Simulation summary

- ion-pair production in the gas phase (e + SnBr2I → SnBr2⁺ + I⁻ + e): CCSD(T)//ωB97X-D3(BJ) (remark: not checked against measurements) 0 K thermochemical limit for the reaction 7.37 eV
- the gas-phase dissociative electron attachment e⁻ + (COF)2 → CFCFO + O⁻, parent molecule: oxalyl fluoride: PBE0-D3(BJ)//ωB97X-D3(BJ) (remark: not checked against measurements; a ground state's spin is unsure) 0 K thermochemical limit for the reaction 6.41 eV
- gas-phase dissociative electron attachment e⁻ + ScH(vinyl)2 → ScH(vinyl) + C2H3⁻: r2SCAN-D4//ωB97X-D3(BJ) (remark: not checked against measurements) 0 K thermochemical limit for the reaction 2.98 eV
- dissociative electron attachment to gas-phase OF yielding F⁻ and O: B2GP-PLYP-D3(BJ)//ωB97X-D3(BJ) (remark: not checked against measurements) 0 K thermochemical limit for the reaction -1.33 eV
- dissociative electron attachment to gas-phase NbFCl4 yielding NbFCl3⁻ + Cl: PBE0-D3(BJ)//ωB97X-D3(BJ) (remark: not checked against measurements) 0 K thermochemical limit for the reaction 0.77 eV
- gas-phase ion-pair formation e⁻ + In(C5Me5)Me → In(C5Me5)⁺ + CH3⁻ + e⁻: r2SCAN-D4//ωB97X-D3(BJ) (remark: not checked against measurements) 0 K thermochemical limit for the reaction 7.18 eV
- the gas-phase dissociative ionization e⁻ + Zn(OH)2 → Zn(OH)⁺ + OH + 2 e⁻: B2GP-PLYP-D3(BJ)//ωB97X-D3(BJ) (remark: not checked against measurements) 0 K thermochemical limit for the reaction 12.84 eV
- Br⁻ production by DEA to gas-phase IrClBr2 with IrClBr as the neutral fragment: PBE0-D3(BJ)//ωB97X-D3(BJ) (remark: not checked against measurements) 0 K thermochemical limit for the reaction -1.11 eV
- the gas-phase dissociative ionization e⁻ + SeH(NCO) → Se(NCO)⁺ + H + 2 e⁻: ωB97M-V//ωB97X-D3(BJ) (remark: not checked against measurements) 0 K thermochemical limit for the reaction 11.99 eV
- gas-phase ion-pair formation e⁻ + IrMe(CO)2 → Ir(CO)2⁻ + CH3⁺ + e⁻: B2GP-PLYP-D3(BJ)//ωB97X-D3(BJ) (remark: not checked against measurements) 0 K thermochemical limit for the reaction 9.80 eV
- reaction V(O)H(g) + e⁻ → VH⁺(g) + O(g) + 2e⁻: PBE0-D3(BJ)//ωB97X-D3(BJ) (remark: not checked against measurements) 0 K thermochemical limit for the reaction 13.19 eV
- the gas-phase dissociative electron attachment e⁻ + MoF2(OH) → MoF(OH) + F⁻: PBE0-D3(BJ)//ωB97X-D3(BJ) (remark: not checked against measurements) 0 K thermochemical limit for the reaction 2.17 eV
- gas-phase dissociative ionization e⁻ + MoCl(PMe3)2 → Mo(PMe3)2 + Cl⁺ + 2 e⁻: r2SCAN-D4//ωB97X-D3(BJ) (remark: not checked against measurements) 0 K thermochemical limit for the reaction 18.26 eV
- gas-phase dissociative ionization e⁻ + SiMe2(SMe) → SiMe(SMe)⁺ + CH3 + 2 e⁻: PBE0-D3(BJ)//ωB97X-D3(BJ) (remark: not checked against measurements) 0 K thermochemical limit for the reaction 10.06 eV
- gas-phase dissociative ionization e⁻ + ZnEt2(NCMe) → ZnEt(NCMe)⁺ + C2H5 + 2 e⁻, NCMe: acetonitrile: ωB97M-V//ωB97X-D3(BJ) (remark: not checked against measurements) 0 K thermochemical limit for the reaction 7.62 eV
- reaction BF(NH3)(g) + e⁻ → B(NH3)⁺(g) + F(g) + 2e⁻: PBE0-D3(BJ)//ωB97X-D3(BJ) (remark: not checked against measurements) 0 K thermochemical limit for the reaction 13.10 eV
- gas-phase dissociative ionization e⁻ + SnMeBr → SnMe + Br⁺ + 2 e⁻: B2GP-PLYP-D3(BJ)//ωB97X-D3(BJ) (remark: not checked against measurements) 0 K thermochemical limit for the reaction 15.14 eV
- gas-phase dissociative electron attachment e⁻ + Ti(allyl)Cl3 → Ti(allyl)Cl2 + Cl⁻: r2SCAN-D4//ωB97X-D3(BJ) (remark: not checked against measurements) 0 K thermochemical limit for the reaction 0.12 eV
- gas-phase dissociative ionization e⁻ + AlH(iPr) → AlH⁺ + iPr + 2 e⁻: B2GP-PLYP-D3(BJ)//ωB97X-D3(BJ) (remark: not checked against measurements) 0 K thermochemical limit for the reaction 9.63 eV
- the gas-phase dissociative ionization e⁻ + Mn(MeCp)(CO) → Mn(MeCp) + CO⁺ + 2 e⁻: PBE0-D3(BJ)//ωB97X-D3(BJ) (remark: not checked against measurements) 0 K thermochemical limit for the reaction 14.79 eV
- gas-phase dissociative ionization e⁻ + Zr(MeCp)(OMe) → Zr(OMe)⁺ + MeCp + 2 e⁻: PBE0-D3(BJ)//ωB97X-D3(BJ) (remark: not checked against measurements) 0 K thermochemical limit for the reaction 10.36 eV
- gas-phase dissociative ionization e⁻ + GaHMe → GaH⁺ + CH3 + 2 e⁻: ωB97M-V//ωB97X-D3(BJ) (remark: not checked against measurements) 0 K thermochemical limit for the reaction 9.88 eV
- gas-phase dissociative ionization e⁻ + CoCp(CNMe) → CoCp⁺ + CNMe + 2 e⁻, CNMe: methyl isocyanide: PBE0-D3(BJ)//ωB97X-D3(BJ) (remark: not checked against measurements) 0 K thermochemical limit for the reaction 8.77 eV
- the gas-phase dissociative ionization e⁻ + ZnEt(NHtBu) → Zn(NHtBu) + C2H5⁺ + 2 e⁻: PBE0-D3(BJ)//ωB97X-D3(BJ) (remark: not checked against measurements) 0 K thermochemical limit for the reaction 11.02 eV